Simulation summary

Within PBEsol, a Cu atom occupying an Al lattice site (CuAl) (site 5 of 7) in WAl4 (space group #1) (substitution level 1/24) is found to have an average DOS within approximately ±0.4 eV of the Fermi level of 0.348 states/eV per atom.
An In atom occupying a Ga lattice site (InGa) in LaPd2Ga (space group #166) (substitution level 1/8) was studied in PBEsol, where its average DOS within approximately ±0.4 eV of the Fermi level equals 0.545 states/eV per atom.